Calculated properties

the (213) twin boundary in C11b MoSi2 by PBEsol + Landauer transport (remark: the same calculation in r2SCAN missed its lab check on pure metals' clean boundaries; sensitive to the cell, as the crystal has few channels) -> Sharvin-corrected specific resistance 19.2 fΩ m², 1 − T̄ (T̄ = mean electron transmission probability) 73.5 %, Landauer–Büttiker conductance per unit area 0.03830 ×10¹⁵ S/m²
polar Pca2_1 ZrO2(001) slab between the W faces of two WN(0001) electrodes shorted together, 8 cation planes thick, NiAs-type WN strained to fit the film, abrupt single-domain model, polarization counted from cubic fluorite by r²SCAN+rVV10 (remark: not checked against measurements; the electrode is strained by up to 6.8%) -> Ez in the film (+z along the out-of-plane polarization) -0.1 MV/cm
the reaction N(CH3)3* → CH3N(CH2)CH3* + H* on Co(0001) by harmonic transition-state theory on RPBE//rev-vdW-DF2 -> 200 °C forward rate constant, log10(k/s⁻¹) 2.9, 300 °C forward rate constant, log10(k/s⁻¹) 4.6, 400 °C forward rate constant, log10(k/s⁻¹) 5.8, log10 of the reverse rate constant in s⁻¹ at 300 °C, per site at unit coverages 5.4, base-10 logarithm of the reactive sticking coefficient at 300 °C -13.5
model native oxide of W: a-WO3, 4.1 OH nm⁻², reaction O-H* + Ru(dmpd)2 → O-Ru(dmpd)* + Hdmpd (Ru(dmpd)2 = bis(2,4-dimethylpentadienyl)ruthenium), 1.46 nm² cell, gas at 10 Pa by transition-state theory on HSE06-D3(BJ)//r²SCAN+rVV10 (remark: r2SCAN+rVV10 missed its lab check on sticking probabilities; a lower path may exist; one patch of a glass that a learned potential made; the saddle may be that of another motion) -> Arrhenius activation energy at 250 °C, relative to the adsorbed state 0.16 eV, log10 of the forward rate constant from the adsorbed state (s⁻¹) at 250 °C 11.6, log10 of the rate constant of the reverse reaction in s⁻¹ at 250 °C 10.6, decadic logarithm of the reaction probability per incident molecule at 250 °C 0.0
half-monolayer (2×1) phase of O in triply coordinated sites on Mo(110), surface Mo atom (bonded to O and 10 Mo, and to F of the adsorbate; 1.1 Å below the adsorbate-free surface's top heavy atom; one of 4 alike) beside reacted F2 (split into 2 × F (on Mo)), coverage 0.89 per nm² by r²SCAN on r²SCAN+rVV10 geometries (remark: other products may be lower) -> net Bader charge of the molybdenum atom in the ground state 0.53 e, Bader charge of Mo with the core hole (hole charge included) 0.09 e, max–min spread in initial-state Mo 3d5/2 chemical shifts among like atoms 0.13 eV
hydroxylated monoclinic ZrO2(-111) with 4.5 bridging OH nm⁻², reaction O-[C3H9Si]* + HfCl4 → O-HfCl3* + [C3H9Si]Cl at a full inhibitor layer of (dimethylamino)trimethylsilane (bound by SiMe3(NMe2) + H* → SiC3H9* + C2H7N; 3.0 per nm²), less one molecule per cell,, 1.33 nm² cell, gas at 10 Pa by transition-state theory on r²SCAN+rVV10 (remark: not checked against measurements; with estimated vibrations) -> log10 of the net turnover frequency in s⁻¹ at 150 °C, neglecting competing reactions -3.3, log10 of the net turnover frequency in s⁻¹ at 250 °C, neglecting competing reactions -0.1, log10 of the net turnover frequency in s⁻¹ at 350 °C, neglecting competing reactions 2.0
β-Si3N4, (Ge_Si + O_N) complex, charge +1, on the N site with 3 Si at 1.73 Å, atom: Ge with 3 N at 1.79 Å and 1 O at 1.93 Å, part of the defect by PBEsol ΔSCF on r²SCAN geometries (remark: such values missed their lab check) -> ΔEB(Ge 2p) relative to Ge_Si (q = 0) 1.20 eV
Sn_S point defect in suspended monolayer 1T-HfS2 by dielectric-dependent range-separated hybrid r²SCAN (remark: a shallow level, mostly set by the cell's size; depends on the cell's size; a charge is only barely stable; such values missed their lab check) -> ε(2+/+) − Ev 2.01 eV, Ec − ε(2+/+) 1.05 eV, ε(+2/+1) − E_vac -5.49 eV